Computed values

Within r2SCAN+SOC, Ta2Hf2CN3 (space group Cmmm) is found to have an electronic DOS in a window of about ±0.2 eV centered on the Fermi energy of 0.289 states/eV per atom.
Within MS1, Zn4Ca (space group I4/mmm) is found to have an electronic DOS in a window of about ±0.2 eV centered on the Fermi energy of 0.472 states/eV per atom.
InCu (space group P6_3/mmc) (ε_[1-100] = -1.5%, uniaxial) was studied in DFT-r2SCAN, where its electronic DOS in a window of about ±0.2 eV centered on the Fermi energy equals 0.425 states/eV per atom, its average electron speed at the Fermi level equals 10.42 10⁵ m/s, its elastic strain energy equals 0.683 meV/atom and its uniaxial stress σ (positive in tension) equals -0.625 GPa.
Within HISS, NiPd7 (space group Fm-3m) is found to have an electronic DOS in a window of about ±0.2 eV centered on the Fermi energy of 0.631 states/eV per atom, a DOS spin polarization near E_F of -78.72 % and a largest local spin magnetic moment μ_spin of 1.352 μ_B.
Within DFT-r2SCAN, Zn2Sr3K (space group P4mm) is found to have an electronic DOS in a window of about ±0.2 eV centered on the Fermi energy of 0.860 states/eV per atom, a Drude ħω_p (rms average over x, y and z) of 3.242 eV, a basal-plane Drude plasma energy ħω_p of 3.404 eV, an intraband plasma frequency ω_p (E ∥ c) of 2.889 eV, a directionally averaged resistivity–mean free path product of 20.54 10⁻¹⁶ Ω m² and a ρλ perpendicular to the c-axis of 18.60 10⁻¹⁶ Ω m².
Within BLYP, LaGaGe (space group P6/mmm) is found to have an electronic DOS in a window of about ±0.2 eV centered on the Fermi energy of 0.318 states/eV per atom.
Within DFT-PBEsol, Ni5Pb (space group R32) (on the lattice of Pd5Pb) is found to have an electronic DOS in a window of about ±0.2 eV centered on the Fermi energy of 1.833 states/eV per atom, a DOS spin polarization near E_F of -63.28 % and a largest local spin magnetic moment μ_spin of 0.528 μ_B.
Within DFT-r2SCAN, AgPd3 (space group Pm-3m) (-0.75% equibiaxial strain in (001)) is found to have an electronic DOS in a window of about ±0.2 eV centered on the Fermi energy of 0.988 states/eV per atom, an elastic strain energy of 0.822 meV/atom and a mean in-plane normal stress in the tension-positive convention of -1.146 GPa.
VTaCN (space group P-3m1) was studied in DFT (LDA), where its electronic DOS in a window of about ±0.2 eV centered on the Fermi energy equals 0.626 states/eV per atom.
VMn2 (space group I4/mmm) was studied in DFT (LDA), where its electronic DOS in a window of about ±0.2 eV centered on the Fermi energy equals 1.118 states/eV per atom and its average electron speed at the Fermi level equals 3.287 10⁵ m/s.
Al6CuPdBa2 (space group R-3m) was studied in DFT-r2SCAN, where its electronic DOS in a window of about ±0.2 eV centered on the Fermi energy equals 0.267 states/eV per atom.
AlSe (space group Fm-3m) was studied in PBEsol+SOC, where its electronic DOS in a window of about ±0.2 eV centered on the Fermi energy equals 0.453 states/eV per atom and its average electron speed at the Fermi level equals 8.673 10⁵ m/s.
CrB-type CaSi (ε_[100] = -2%, uniaxial) was studied in DFT (LDA), where its electronic DOS in a window of about ±0.2 eV centered on the Fermi energy equals 0.485 states/eV per atom, its average electron speed at the Fermi level equals 3.871 10⁵ m/s, its elastic strain energy equals 2.510 meV/atom and its uniaxial stress σ (positive in tension) equals -1.793 GPa.
ZrTe2 (space group R-3m) was studied in rVV10, where its electronic DOS in a window of about ±0.2 eV centered on the Fermi energy equals 0.302 states/eV per atom and its average electron speed at the Fermi level equals 4.516 10⁵ m/s.
Within optB88-vdW, SnRuNb6 (space group Pm-3) is found to have an electronic DOS in a window of about ±0.2 eV centered on the Fermi energy of 0.912 states/eV per atom.
Ag2RuSc3 (space group P4/mmm) (ε_[001] = +2%, uniaxial) was studied in DFT-PBEsol, where its electronic DOS in a window of about ±0.2 eV centered on the Fermi energy equals 0.732 states/eV per atom, its elastic strain energy equals 2.038 meV/atom and its uniaxial stress σ (positive in tension) equals 1.442 GPa.
Ir2ZrCa (space group P4/mmm) was studied in AM05 (remark: doubtful), where its electronic DOS in a window of about ±0.2 eV centered on the Fermi energy equals 0.378 states/eV per atom and its average electron speed at the Fermi level equals 5.321 10⁵ m/s.
LaZrCu2Ga2 (space group P-6m2) was studied in BEEF-vdW, where its electronic DOS in a window of about ±0.2 eV centered on the Fermi energy equals 0.977 states/eV per atom.
Y3IrNi2Al3 (space group P-62m) (on the lattice of Y3IrPd2Al3) was studied in DFT (LDA), where its electronic DOS in a window of about ±0.2 eV centered on the Fermi energy equals 0.786 states/eV per atom.
NbYP2 (space group R-3m) (using the YHfP2 cell parameters) was studied in DFT-PBEsol, where its electronic DOS in a window of about ±0.2 eV centered on the Fermi energy equals 0.405 states/eV per atom, its average electron speed at the Fermi level equals 4.175 10⁵ m/s, its Drude ħω_p (rms average over x, y and z) equals 3.327 eV, its basal-plane Drude plasma energy ħω_p equals 3.480 eV, its intraband plasma frequency ω_p (E ∥ c) equals 2.997 eV and its directionally averaged resistivity–mean free path product equals 20.02 10⁻¹⁶ Ω m².
MnSnAl (space group P42/mmc) (on the lattice of MnGaAl) was studied in v2-sregTM, where its electronic DOS in a window of about ±0.2 eV centered on the Fermi energy equals 0.509 states/eV per atom, its DOS spin polarization near E_F equals 23.45 % and its largest local spin magnetic moment μ_spin equals 1.510 μ_B.
ZnFe2VN (space group P4/mmm) was studied in SCAN (remark: not the ground state), where its electronic DOS in a window of about ±0.2 eV centered on the Fermi energy equals 0.587 states/eV per atom, its DOS spin polarization near E_F equals -62.45 % and its largest local spin magnetic moment μ_spin equals 2.563 μ_B.
Within r2SCAN+D3(BJ)-ATM, RhTi2 (space group I4/mmm) (+0.5% equibiaxial strain in (100)) is found to have an electronic DOS in a window of about ±0.2 eV centered on the Fermi energy of 0.431 states/eV per atom, an average electron speed at the Fermi level of 4.349 10⁵ m/s, an elastic strain energy of 0.778 meV/atom and a mean in-plane normal stress in the tension-positive convention of 1.629 GPa.
GaMn4C (space group I422) was studied in DFT-HSE06 (remark: not the ground state; doubtful), where its electronic DOS in a window of about ±0.2 eV centered on the Fermi energy equals 0.472 states/eV per atom.